When the reaction of adsorbed hfac with adsorbed CH<sub>3</sub>CH<sub>2</sub>OH to give adsorbed Hhfac and adsorbed CH<sub>3</sub>CH<sub>2</sub>O on Ru(0001) (Hhfac: hexafluoroacetylacetone (enol), hfac: hexafluoroacetylacetonate) is calculated with RPBE//rev-vdW-DF2 (remark: not checked against measurements), the surface reaction energy ΔE, each adsorbate in its own cell is -0.17 eV.
When the reaction OH* + EtOH → OEt* + H2O (EtOH = ethanol) on a-SiO<sub>2</sub> (4.1 OH/nm²) (1.45 nm² cell) is calculated with optB88-vdW//r2SCAN+rVV10 (remark: not checked against measurements; one patch of a glass that a learned potential made; the slab has a lower form), the overall reaction energy, separated reactants to separated products is -0.21 eV.
We ran r2SCAN+rVV10 on the reaction Si-H* + BCl3 → Si-Cl* + BHCl2 on Si0.5Ge0.5(100)-(2×1), with one H on each dimer atom (1.22 nm² cell) (remark: not checked against measurements; one random arrangement of the alloy) and found that its energy of the adsorbed products relative to the separated reactants is -0.39 eV, its overall reaction energy, separated reactants to separated products is -0.23 eV and its energy of desorption of the volatile product is 0.16 eV.
When SiH<sub>2</sub>* → SiH* + H* on Mo(321) is calculated with optB88-vdW//rev-vdW-DF2 (remark: not checked against measurements), the surface reaction energy ΔE, each adsorbate in its own cell is -0.51 eV.
When the reaction EtI → C2H4* + I* + H* (in which further bonds part too; EtI = iodoethane) on bare W(110) (1.13 nm² cell) is calculated with r2SCAN+rVV10 (remark: not checked against measurements; other bonds change too), the energy of the adsorbed products relative to the separated reactants is -4.61 eV.
We ran HSE06-D3(BJ)//r2SCAN+rVV10 on the reaction N-H* + Ru(dmpd)2 → N-Ru(dmpd)* + Hdmpd (Ru(dmpd)2 = bis(2,4-dimethylpentadienyl)ruthenium) on amorphous Si<sub>3</sub>N<sub>4</sub>, surface groups: 4.3 NH<sub>2</sub>/nm² + 4.3 NH/nm² (1.16 nm² cell) (remark: not checked against measurements; its edge-sharing tetrahedra may be unusually reactive; one patch of a glass that a learned potential made; the slab has a lower form) and found that its energy of the adsorbed products relative to the separated reactants is -0.21 eV, its overall reaction energy, separated reactants to separated products is 1.12 eV, its reaction energy including product desorption, relative to the separated reactants, with the surface annealed is 1.01 eV and its energy of desorption of the volatile product is 1.34 eV.
We ran optB88-vdW//r2SCAN+rVV10 on the reaction [C2H5O]* + MoCl5 → Cl* + [C2H5O]MoCl4 at a full inhibitor layer of ethanol (bound by EtOH + OH* → C2H5O* + H2O; 5.9 per nm²), less one molecule per cell, on a-HfO<sub>2</sub> (6.7 OH/nm²) (1.19 nm² cell) (remark: not checked against measurements; in the adsorbed product the ligand only bridges to the surface; one patch of a glass that a learned potential made) and found that its energy of the adsorbed products relative to the separated reactants is -2.10 eV.
When the surface step cyclo[C(CH<sub>2</sub>CH<sub>3</sub>)(SiI)CHCHCHCH]* → cyclo[C(CH<sub>2</sub>CH<sub>3</sub>)(Si)CHCHCHCH]* + I* on the Ni-terminated δ-Ni<sub>2</sub>Si(100) surface, axes b < a < c is calculated with rev-vdW-DF2 (remark: not checked against measurements), the surface reaction energy ΔE, each adsorbate in its own cell is -1.01 eV.
When the ligand dissociation step Al(CH<sub>3</sub>CH(CH<sub>2</sub>)CH<sub>3</sub>)F_ads → AlF_ads + CH<sub>3</sub>CH(CH<sub>2</sub>)CH<sub>3</sub>_ads on the Al-terminated Al<sub>3</sub>Ti(110) slab is calculated with r2SCAN+rVV10//rev-vdW-DF2 (remark: this method puts whole depositions too far uphill), the surface reaction energy ΔE, each adsorbate in its own cell is 0.74 eV.
We ran RPBE//rev-vdW-DF2 on the reaction Al(C2H5)2Cl* → Al(C2H5)Cl* + C2H5* on Al/Ir-terminated IrAl(110) (remark: this method puts whole depositions too far uphill) and found that its surface reaction energy ΔE, each adsorbate in its own cell is -0.42 eV.
When the reaction O-H* + Hf(OiPr)4 → O-Hf(OiPr)3* + iPrOH (Hf(OiPr)4 = tetraisopropoxohafnium) on amorphous Ta2O5 with 4.7 OH per nm² (1.27 nm² cell) is calculated with r2SCAN+rVV10 (remark: not checked against measurements; one patch of a glass that a learned potential made; the path is probably at a poor site; the slab has a lower form), the energy of the adsorbed products relative to the separated reactants is -2.16 eV, the overall reaction energy, separated reactants to separated products is -1.54 eV, the reaction energy including product desorption, relative to the separated reactants, with the surface annealed is -2.29 eV and the energy of desorption of the volatile product is 0.62 eV.
We ran r2SCAN+rVV10//rev-vdW-DF2 on the reaction Cu(dmap)2* → Cu(CH3N(CH3)CH2CH(CH2)O)(dmap)* + H* on Al-terminated θ-CuAl2(001) (dmap: 1-dimethylamino-2-propoxide) (remark: this method puts whole depositions too far uphill; a bond is so stretched that an adsorbate may be little more than its pieces) and found that its surface reaction energy ΔE, each adsorbate in its own cell is 0.26 eV.
We ran optB88-vdW//r2SCAN+rVV10 on the reaction RuCpEt(CO)2 → C9H9O2Ru* + H* (by C-H scission; RuCpEt(CO)2 = dicarbonyl(cyclopentadienyl)(ethyl)ruthenium) on Pt (111), bare (1.07 nm² cell) (remark: not checked against measurements; its electronic state is in doubt) and found that its energy of the adsorbed products relative to the separated reactants is -1.96 eV.
We ran rev-vdW-DF2 on *CH<sub>3</sub>CCH<sub>3</sub> → *CH<sub>3</sub>CCH<sub>2</sub> + *H on the Co/Si-terminated CoSi(100) facet (remark: not checked against measurements) and found that its surface reaction energy ΔE, each adsorbate in its own cell is -0.13 eV.
We ran rev-vdW-DF2 on SiFI_ads → SiI_ads + F_ads on silicon-terminated tetragonal WSi<sub>2</sub>(112) (remark: not checked against measurements) and found that its surface reaction energy ΔE, each adsorbate in its own cell is -0.31 eV.
When the reaction SiH3* + H* → SiH2* + H2(g) (elimination from an adsorbed fragment; the group's H leaves with the other site's H) at the two atoms of one dimer (Si-SiH3 and Si-H) on otherwise H-covered Si(001)-2×1 (2.36 nm² cell) is calculated with ωB97M-V//r2SCAN+rVV10 (remark: not checked against measurements; the path's product lies well above the lowest), the reaction energy including product desorption is 3.05 eV, the pre-desorption reaction energy (to adsorbed products) is 3.03 eV and the energy required to desorb the gaseous product is 0.03 eV.
We ran RPBE//rev-vdW-DF2 on *CH<sub>3</sub>CH<sub>2</sub>CH<sub>2</sub>CH<sub>2</sub> → *CH<sub>3</sub>CH<sub>2</sub>CH<sub>2</sub>CH + *H on the N/Ti-terminated TiN(100) facet (remark: not checked against measurements) and found that its surface reaction energy ΔE, each adsorbate in its own cell is 1.55 eV.
When N(CH<sub>3</sub>)<sub>2</sub> ligand loss, Al(N(CH<sub>3</sub>)<sub>2</sub>)I2* → AlI<sub>2</sub>* + N(CH<sub>3</sub>)<sub>2</sub>*, on the Al/Sc-terminated (111) face of Al<sub>3</sub>Sc is calculated with r2SCAN+rVV10//rev-vdW-DF2 (remark: this method puts whole depositions too far uphill), the surface reaction energy ΔE, each adsorbate in its own cell is 0.44 eV.
When the reaction Ti(CH3CH(CH3)O)* → Ti(CH3C(CH3)O)* + H* on Si-terminated C54-TiSi2(111) is calculated with rev-vdW-DF2 (remark: this method puts whole depositions too far uphill), the surface reaction energy ΔE, each adsorbate in its own cell is 0.56 eV.
We ran HSE06-D3(BJ)//r2SCAN+rVV10 on the reaction ZnEt2 → ZnEt* + Et* (ZnEt2 = diethylzinc) on amorphous Al2O3 with 7.2 OH per nm² (1.11 nm² cell) (remark: not checked against measurements; one patch of a glass that a learned potential made; other bonds change too; the product is barely a minimum; the slab has a lower form) and found that its energy of the adsorbed products relative to the separated reactants is 0.04 eV.
We ran RPBE//rev-vdW-DF2 on CH<sub>3</sub>CH_ads → CH<sub>3</sub>C_ads + H_ads on aluminum-terminated RuAl(100) (remark: not checked against measurements) and found that its surface reaction energy ΔE, each adsorbate in its own cell is 0.88 eV.
We ran optB88-vdW//rev-vdW-DF2 on the reaction Rh(C2H4)2(Cp)* → Rh(cyclo[CCHCHCHCH])(C2H4)2* + H* on Rh(211) (remark: this method puts whole depositions too far uphill) and found that its surface reaction energy ΔE, each adsorbate in its own cell is -1.27 eV.
When the etch step *NbCl + *Cl → NbCl2(g) (the Nb is an adatom, and takes Cl from the terrace) on Nb(110) with 0.8 Cl per nm² on its terrace (1.23 nm² cell) is calculated with RPBE//r2SCAN+rVV10 (remark: not checked against measurements; its electronic state is in doubt; the open-shell product is less sure), the ΔE to the separated products is 3.95 eV.
We ran rev-vdW-DF2//r2SCAN+rVV10 on the reaction [C5H5N]H* + HfCl4 → [C5H5N]HfCl3* + HCl at a full inhibitor layer of pyridine (bound by pyridine + H* → C5H6N*; 1.4 per nm²) on a-TiO<sub>2</sub> (4.1 OH/nm²) (1.46 nm² cell) (remark: not checked against measurements; one patch of a glass that a learned potential made; the reference layer relaxed to a lower form) and found that its overall reaction energy, separated reactants to separated products is -0.81 eV.